Computed values

HSE06 run on TiAu4 in Pnma, No. 62, -0.75% biaxial strain in the (001) plane finished: average volume per atom = 16.8 A^3/atom
HSE06 run on Mg6Te5Se in C2/m, No. 12 finished: calculated electronic band gap = 1.17 eV
PET-MAD-S 1.6 (machine-learned potential) run on MgPb3S3Se in R3m, No. 160, +1.5% biaxial strain in the (0001) plane finished: E_strain = 2.838 meV atom⁻¹, mean in-plane stress σ_∥ (positive = tensile) = 1.183 GPa
HSE06 run on Na6Bi2SC4O16 in Fd-3, No. 203 finished: calculated electronic band gap = 0.00 eV
r2SCAN run on W2CoNiAl4 in P4mm, No. 99 finished: average volume per atom = 13.4 A^3/atom
optB88-vdW run on ZnGaAsS in R3m, No. 160, +0.8% biaxial strain in the (0001) plane finished: calculated minimum direct band gap = 0.747 eV
PET-MAD-S 1.6 (machine-learned potential) run on Cd2Zn3SeSTe3 in Cm, No. 8, Cm order with 67% unlike pairs finished: average volume per atom = 27.9 A^3/atom
PBEsol run on ZnSnO3 in R-3c finished: effective mass of electrons = 0.17 m0
PBEsol run on MgRhCuZn in Pmmm, No. 47 finished: calculated electronic band gap = 0.00 eV
PBEsol run on Fe2MnNi4 in Imm2, No. 44 (remark: doubtful) finished: net spin moment = 0.51 Bohr magnetons per atom
r²SCAN+rVV10 run on NbCr2Se5S in Cm, No. 8, -0.5% uniaxial strain along [010] finished: density of states N(E) averaged over approximately E_F ± 0.2 eV = 0.311 states/eV per atom, spin polarization near the Fermi level = 40.70 %, maximum local spin moment = 2.880 μB
r2SCAN run on YLu2Au3 in P4/mmm finished: calculated electronic band gap = 0.00 eV